DFT results

With r2SCAN meta-GGA, we obtain for CuHf₃N₄ [Pm3̄m] a bulk modulus of 276 GPa.